[DFT-r2SCAN] ScAgBe4 (#187): calculated band gap = 0.00 eV